vdW-DF gives hexagonal HfTaAl (P63/mmc) a mean density of states in a window of roughly ±0.2 eV centred on EF of 0.397 states/eV per atom, a VRH shear modulus G of 65.85 GPa, an E_VRH of 170.7 GPa, a stiffness matrix element C11 of 237.1 GPa, a stiffness matrix element C12 of 119.6 GPa and a stiffness matrix element C13 of 59.66 GPa.
r²SCAN predicts that tetragonal ordered In0.6Ga0.4N (I-4m2) has an average volume per atom of 14 Å3/atom.